Task: estimate the r2SCAN+rVV10 result for C9H10N2S (space group P-1, no. 2).
Answer: m_e* 2.50 m_0

Task: estimate the r2SCAN+rVV10 result for CsSnI3 (space group Pnma, no. 62).
Answer: m_e* 0.25 m_0

Task: estimate the r²SCAN result for CsTm(SeO3)Cl2 (space group P21/c, no. 14).
Answer: m_e* 5.30 m_0

Task: estimate the r²SCAN result for wolframite-type ScNbO4 (space group P2/c).
Answer: m_e* 2.30 m_0

Q: What does r2SCAN+rVV10 give for Al2SeSBr2 (space group Cm, no. 8)?
A: The m_e* is 0.50 m_0.

Task: estimate the r2SCAN+rVV10 result for CsLiTl2Cl8 (space group R32, no. 155).
Answer: m_e* 0.78 m_0

Q: What does r2SCAN+rVV10 give for C13H12Br2N4OPb (space group P-1, no. 2)?
A: The m_e* is 3.20 m_0.

Q: What does r2SCAN+rVV10 give for WMo3S8 (space group P-6m2)?
A: The m_e* is 0.76 m_0.

Q: What does r²SCAN give for KNiPaS3 (space group Cmcm, no. 63)?
A: The m_e* is 13.00 m_0.

Task: estimate the r2SCAN+rVV10 result for BiTiAsO5 (space group P-1, no. 2).
Answer: m_e* 1.50 m_0

Task: estimate the r2SCAN+rVV10 result for RbK3Na2Cl6 (space group C2/m).
Answer: m_e* 0.44 m_0

Task: estimate the r²SCAN result for double perovskite Rb2NaInF6.
Answer: m_e* 0.59 m_0

Task: estimate the r2SCAN+rVV10 result for LuInBr6 (space group C2, no. 5).
Answer: m_e* 0.90 m_0

Q: What does r²SCAN give for NaY(SO4)2 (space group P21/m, no. 11)?
A: The m_e* is 2.80 m_0.

Task: estimate the r2SCAN+rVV10 result for BN2S2OF7 (space group P21/m, no. 11).
Answer: m_e* 1.30 m_0

Task: estimate the r²SCAN result for Y7O6F9 (space group C2, no. 5).
Answer: m_e* 2.40 m_0

Q: What does r2SCAN+U give for MgFeCrO4 (space group Imma, no. 74)?
A: The m_e* is 2.50 m_0.

Q: What does r²SCAN give for Na4U3HfN8 (space group R-3m, no. 166)?
A: The m_e* is 20.00 m_0.

Q: What does r2SCAN+rVV10 give for FrEuPS4 (space group P21/m)?
A: The m_e* is 0.66 m_0.

Q: What does r2SCAN+rVV10 give for Tl2SrO2 (space group R-3m)?
A: The m_e* is 0.28 m_0.

Q: What does r2SCAN+rVV10 give for Rb3Y2NpTe6 (space group C2/m, no. 12)?
A: The m_e* is 0.52 m_0.

Task: estimate the r2SCAN+U+rVV10 result for Tl2CoCl4 (space group P21/m, no. 11).
Answer: m_e* 15.00 m_0

Q: What does r2SCAN+U give for CoGeTeO6 (space group P-31c, no. 163)?
A: The m_e* is 0.36 m_0.

Q: What does r2SCAN+rVV10 give for KGdTeSe (space group R3m, no. 160)?
A: The m_e* is 0.66 m_0.

Task: estimate the r2SCAN+U result for Ba6Co11Ga2O26 (space group P-3m1, no. 164).
Answer: m_e* 9.00 m_0

Q: What does r2SCAN+rVV10 give for C26H36B10O8 (space group P-1)?
A: The m_e* is 6.30 m_0.

Task: estimate the r²SCAN result for Ba3CeRe2N8 (space group P-3m1, no. 164).
Answer: m_e* 34.00 m_0

Q: What does r²SCAN give for Ag3AsS4 (space group I-42m, no. 121)?
A: The m_e* is 0.18 m_0.

Task: estimate the r²SCAN result for MgZn3Se4 (space group P-43m, no. 215).
Answer: m_e* 0.16 m_0

Task: estimate the r2SCAN+U result for CaY2MoO6 (space group P1, no. 1).
Answer: m_e* 7.70 m_0

Task: estimate the r²SCAN result for GaNb3(PO4)6 (space group R3, no. 146).
Answer: m_e* 6.60 m_0

Task: estimate the r2SCAN+rVV10 result for H2O (space group C2221, no. 20).
Answer: m_e* 0.56 m_0